Computed values

TaFe$_4$B$_2$ in Cmmm / r2SCAN meta-GGA / local magnetic moment on Ta -0.10 μB / local magnetic moment on B -0.06 μB
KBr$_2$Cl$_4$ in I$\bar{4}$2d / r2SCAN+rVV10 / local magnetic moment on Br 0.14 μB / local magnetic moment on Cl 0.10 μB
Ca$_2$Co$_2$B$_2$P$_4$O$_{16}$(OH)$_2$·4H$_2$O in P$\bar{1}$ / r2SCAN+U / local magnetic moment on Co 2.62 μB
Np(PO$_4$)F$_2$ in Pmmn / r2SCAN+rVV10 / local magnetic moment on Np 1.73 μB / local magnetic moment on F -0.04 μB
NaIn$_2$MoF$_8$ in C2/m / r2SCAN+U / local magnetic moment on Mo 1.74 μB
Rb$_2$PuTa$_2$O$_7$ in I4/mmm / r2SCAN+U / local magnetic moment on Pu 5.04 μB
La2NpO6 in C2/m / r2SCAN+U / local magnetic moment on Np 0.99 μB
CoNi$_2$Ir$_3$ in C2/m / r2SCAN meta-GGA / local magnetic moment on Co 2.12 μB / local magnetic moment on Ni 0.82 μB
Cu3Mn3Se8 in R-3m / r2SCAN meta-GGA / local magnetic moment on Mn 3.55 μB
Tl$_2$SrCrCl$_6$ in P$\bar{1}$ / r2SCAN+U+rVV10 / local magnetic moment on Cr 3.44 μB
EuGdSe$_2$ in R$\bar{3}$m / r2SCAN+rVV10 / local magnetic moment on Eu -6.81 μB / local magnetic moment on Gd 7.05 μB
YCrW2O8 in P2/c / r2SCAN+U / local magnetic moment on Cr 2.56 μB / local magnetic moment on W 0.41 μB